With ωB97M-V without VV10//ωB97X-D3(BJ), we obtain for gaseous CCl2Br2 (name: dibromodichloromethane) a permanent dipole moment (PDM) of 0.14 D and an average static electronic dipole polarizability of 12.5 Å^3.
With r2SCAN+rVV10, we obtain for the band of the antisymmetric C-H stretch of CH3 bonded to Si (6 modes per cell) at the reacting site after the step O-H* + SiMe3(NMe2) → O-SiMe3* + HNMe2 on hydroxylated m-HfO$_{2}$($\bar{1}$11) with 2.3 terminal and 2.3 bridging OH groups per nm² (slab model with a cell area of 1.3 nm²) (remark: such values missed their lab check in r2SCAN+rVV10; the product may have lower forms) an intensity-weighted centroid of the harmonic frequencies of 3087 1/cm, a band position with Morse anharmonic correction of 2961 1/cm and a harmonic frequency of the deuterated isotopologue (D replacing H) of 2283 1/cm.
Calculations on the reaction Rh(MeCp)* + O* → Rh(cyclo[C(CH2)CHCHCHCH])* + OH* on Rh(111) with optB88-vdW//rev-vdW-DF2 (remark: this method puts whole depositions too far uphill) yield a reaction energy with each species adsorbed separately of 0.18 eV.
With one-shot HSE06 on r2SCAN+rVV10 orbitals and geometries, we obtain for a free-standing Hf$_{0.5}$Zr$_{0.5}$O$_{2}$ slab (parent phase: monoclinic P21/c, orientation: (010), cation layers: 6) (layered Hf/Zr ordering, 4 adsorbed H$_{2}$O per face, 27 Å² surface cell) (remark: not checked against measurements; some molecules are loosely bound and turn easily; sensitive to the arrangement of H; the k-mesh can miss a band edge) a depth of the bulk conduction band minimum below the higher of the two surface vacuum levels of 2.10 eV and an electron affinity from the bulk CBM at the surface with the lower vacuum level of 0.92 eV.
With rev-vdW-DF2, we obtain for the reaction C2H5* + O* → C2H4* + OH* on Ru(10-11) (remark: not checked against measurements) a reaction energy with each species adsorbed separately of 0.11 eV.
Calculations on Ca-doped tetragonal (P42/nmc) Hf$_{0.5}$Zr$_{0.5}$O$_{2}$ with Ca on 3.12% of cation sites and compensating vacancies on 1.56% of O sites (in-plane lattice fixed to the polar phase's (111) plane at -2% biaxial strain, most stable orientation of this phase, one Zr$_{16}$Hf$_{15}$CaO$_{63}$ special quasirandom structure) with r2SCAN+rVV10 (remark: the tetragonal cell is distorted, and is tetragonal only on average) yield an effective coordination number of oxygen of 3.4 and an average bond length of O of 2.140 Å.
Calculations on an O atom (bonded to 1 In and 2 Ga; 3.78 Å from the defect) at interstitial H (charge -1; as H on metal; nearest metals Zn at 1.6 Å, Ga at 2.6 Å, Ga at 2.7 Å, Ga at 3.1 Å and Ga at 3.1 Å) in amorphous In-Ga-Zn oxide (In:Ga:Zn = 2:3:1) with HSE06 on r2SCAN geometries (remark: such values missed their lab check; a learned potential made the glass; usually not the lowest form at this charge) yield an electric quadrupole coupling constant C_Q of the O-17 nucleus of 5.80 MHz.
With r2SCAN ΔSCF on r2SCAN+rVV10 geometries, we obtain for a surface Si atom (bonded to 3 Co and 2 Si, and to O of the adsorbate; level with the adsorbate-free surface's top heavy atom) beside reacted CF3COOH (split into OH (on Co and Si) and C2F3O (on Co and Si)) on uncovered (111) face of CoSi$_{2}$ with a terminal silicon–cobalt–silicon trilayer (0.91 nm⁻² coverage) (remark: its lab check passed, but had no case like this; other products may be lower) a BE(Si 2p3/2) relative to the Fermi edge with single-line experimental calibration of 99.79 eV, a Si 2p3/2 CLS relative to the substrate component of 0.40 eV, an initial-state contribution to the substrate-referenced silicon 2p3/2 binding-energy shift of 0.32 eV and a screening component of the substrate-referenced silicon 2p3/2 binding-energy shift of 0.08 eV.
Calculations on B incorporated on the Ge sublattice in alpha-quartz germania in P3$_{1}$21 (lowest-energy configuration for each charge state) with DD-r2SCAN (remark: not checked against measurements) yield a relaxation volume in charge state 0 of -9.2 Å^3.
Calculations on the gas-phase protolysis Ni(acac)2 + HCl → Ni(acac)Cl + Hacac (Hacac: acetylacetone (enol), acac: acetylacetonate) with transition-state theory with Eckart tunneling on PW6B95-D3(BJ)//ωB97X-D3(BJ) (ωB97X-V for some structures) (remark: the same calculation in ωB97M-V missed its lab check on rates; a ground state's spin is unsure; overstated, as the saddle lies below the reactants) yield a common logarithm of the high-pressure limiting rate coefficient in cm³ molecule⁻¹ s⁻¹ at 100 °C of -12.2, a common logarithm of the high-pressure limiting rate coefficient in cm³ molecule⁻¹ s⁻¹ at 200 °C of -12.4, a common logarithm of the high-pressure limiting rate coefficient in cm³ molecule⁻¹ s⁻¹ at 300 °C of -12.6 and a common logarithm of the high-pressure limiting rate coefficient in cm³ molecule⁻¹ s⁻¹ at 400 °C of -12.6.
With ωB97M-V//ωB97X-D3(BJ), we obtain for gaseous BH2F (name: fluoroborane) a H 1s weight in the hole orbital created by vertical ionization of 48 %, a F 2p weight in the hole orbital created by vertical ionization of 27 %, a B 2p weight in the hole orbital created by vertical ionization of 20 %, a share of the vertical-ionization hole orbital not accounted for by the isolated atoms' occupied shells of 5 % and a root-mean-square radius of the orbital emptied on vertical ionisation of 1.4 Å.
Calculations on an O atom (bonded to 1 In and 2 Zn; 2.85 Å from the defect) at an O vacancy holding two H (charge +2; as one H on metal and a hydroxyl; the missing O was bonded to 3 In; nearest metals In at 2.1 Å, In at 2.2 Å, In at 2.9 Å, Zn at 3.5 Å and In at 3.6 Å) in non-crystalline In-Zn oxide of metal composition In:Zn = 1:5 with LAK on r2SCAN geometries (remark: such values missed their lab check; a learned potential made the glass) yield an electric quadrupole coupling constant C_Q of the O-17 nucleus of 4.68 MHz.
With r2SCAN+rVV10, we obtain for GaN (wurtzite), Si content 12.5% of cation sites, compensating cation vacancies 4.17% of cation sites (fully relaxed, single Ga$_{40}$Si$_{6}$N$_{48}$ SQS) an effective coordination number of gallium of 4.0, an average bond length of Ga of 1.937 Å, an effective coordination number of silicon of 3.8, an average bond length of Si of 1.759 Å, an effective coordination number of nitrogen of 3.7 and an average bond length of N of 1.903 Å.
With PBE0-D3(BJ)//ωB97X-D3(BJ), we obtain for gaseous TaEtCl2 (name: dichloro(ethyl)tantalum) (remark: not checked against measurements; a ground state's spin is unsure) a vertical ionisation energy (VIE) of 7.35 eV, an adiabatic ionisation energy to the rearranged cation of 6.60 eV, an electron affinity (vertical) of 0.84 eV, an AEA of 0.93 eV and an E(neutral) − E(anion) at the anion's equilibrium geometry of 1.13 eV.
Calculations on an O atom (neighbours Ga at 1.88 Å (which has 4 O), Ga at 1.98 Å (5 O), Ga at 2.10 Å (5 O), Ga at 2.23 Å (6 O); H at 2.25 Å; 2.25 Å from the defect) at interstitial H (charge 0; as H on metal; nearest metals Ga at 2.1 Å, Ga at 2.2 Å, Ga at 2.9 Å, Ga at 2.9 Å and In at 3.1 Å) in amorphous In-Ga oxide (In:Ga = 1:5) with r2SCAN (remark: a learned potential made the glass; the structure isn't a minimum in HSE06; this form is never the stable one in HSE06) yield a s-projected atomic spin population (PAW sphere) of 0.004 electrons and a p-projected spin density integrated over the atomic PAW sphere of 0.069 electrons.
With r2SCAN+rVV10, we obtain for a surface O atom (bonded to H, and to C of the adsorbate; accepting an H bond from O, donating an H bond to O; 0.5 Å above the adsorbate-free surface's top heavy atom) beside reacted CF2 (turned into CHF2O (with OH from the slab, on Si)) on α-cristobalite SiO$_{2}$(101) slab with single (Q3) silanols at a coverage of 4.9 nm⁻² (0.61 nm⁻² coverage) (remark: other products may be lower) a bond distance R(O–H) of 0.98 Å, an O(surface)-C(adsorbate) bond distance of 1.38 Å, an acceptor···H separation in the H bond accepted from O–H of 1.87 Å and a length of the hydrogen bond donated to oxygen, measured between H and the acceptor of 1.80 Å.
Calculations on the gas-phase ion-pair process e⁻ + Rh(O$_{2}$CH)$_{2}$ → Rh(O$_{2}$CH)⁺ + O$_{2}$CH⁻ + e⁻ with PBE0-D3(BJ)//ωB97X-D3(BJ) (remark: not checked against measurements) yield a 0 K thermochemical threshold energy of 8.85 eV.
Calculations on a complex of antisite Si on the N sublattice and H at an interstitial site in beta-silicon nitride (lowest-energy configuration for each charge state) with HSE06 (remark: the pair may not be bound; not checked against measurements) yield a transition level ε(0/2−) measured from the VBM of 4.48 eV, a ∂(ε(0/-2) − E$_{VBM}$)/∂P of -10 meV/GPa and a shift per unit pressure of the (0/-2) trap depth measured from the conduction band edge, E$_{C}$ − E$_{T}$ of 23 meV/GPa.
With transition-state theory on optB88-vdW//r2SCAN+rVV10, we obtain for RuO4 adsorbed on a full inhibitor layer of ethanethiol (bound by EtSH → C2H5S* + ½ H2; 6.1 per nm²) on bare Cu(111) slab (1.48 nm² periodic slab model) (remark: not checked against measurements; each molecule is taken to wait as the bound ion; the adsorbed precursor is ionized, so this holds only at about one per cell; with estimated vibrations) an activation energy of non-dissociative desorption at 250 °C (Arrhenius) of 0.89 eV, a log10 k$_{des}$ (k$_{des}$ in s⁻¹) for desorption of the intact molecule at 150 °C of 4.8, a log10 k$_{des}$ (k$_{des}$ in s⁻¹) for desorption of the intact molecule at 250 °C of 6.9 and a log10 k$_{des}$ (k$_{des}$ in s⁻¹) for desorption of the intact molecule at 350 °C of 8.2.
Calculations on the band of the wag of SiH2 bonded to Cl and Si (one mode per cell) at the reacting site after the step SiH2Cl2(g) → SiH2Cl* + Cl* (at the two atoms of one dimer (bare Si and bare Si)) on Si (001) (2×1 phase, H-capped elsewhere) (slab model with a cell area of 2.4 nm²) with PBEsol (remark: not checked against measurements; the product may have lower forms) yield a per-cell infrared absorption intensity for light polarized normal to the surface of 92 km/mol.
With r2SCAN+rVV10//rev-vdW-DF2, we obtain for ScI$_{3}$* + H* → ScI$_{2}$* + HI* on Al$_{3}$Sc(111) (Al/Sc termination) (remark: the same calculation in rev-vdW-DF2 missed its lab check; no saddle, and the path may rise further; the top lies below the separated reactants or products) a barrier along the proposed path, relative to the separately adsorbed reactants of 2.41 eV.
Calculations on a surface Ru atom (bonded to 6 Al and 4 Ru, and to Cl and Al of the adsorbate; 0.1 Å above the adsorbate-free surface's top heavy atom) beside intact adsorbed AlMe2Cl on bare RuAl(110) (coverage 1.00 per nm²) with PBEsol ΔSCF on r2SCAN+rVV10 geometries (remark: its lab check passed, but had no case like this; its calibration, in a metal, may not carry over; at best metastable, as a reacted form is lower) yield a BE(Ru 3d5/2) relative to the Fermi edge with single-line experimental calibration of 278.80 eV.
Calculations on the reaction Si-O + H2 → Si-H + H-O of one molecule with one Si-O bond in hybrid organosilica glass (SiCOH) with CH$_{2}$ substituted for one in four bridging oxygens (simulation cell Si$_{32}$C$_{16}$O$_{48}$H$_{32}$) (one bond chosen for a low TS, 1.63 Å long, coordination 3 O + 1 C at the attacked Si and 2 Si at the leaving O, angle at that O 138°) with r2SCAN on r2SCAN+rVV10 geometries (remark: not checked against measurements; the glass is a bond-switching model) yield a ΔE(free molecule + empty glass → pre-reaction complex) of -0.04 eV.
Calculations on monoclinic (P21/c) HfO2 with Gd on 12.5% of the cation sites and Nb on 12.5% of the cation sites (stress-free, one quasi-random Hf24Gd4Nb4O64 cell) with HSE06 (remark: not checked against measurements) yield a shortest edge length of the pseudo-cubic unit cell of 5.156 Å, a pseudocubic lattice parameter b$_{pc}$, with a$_{pc}$ ≤ b$_{pc}$ ≤ c$_{pc}$ of 5.204 Å and a long-axis lattice parameter of the pseudocubic cell of 5.340 Å.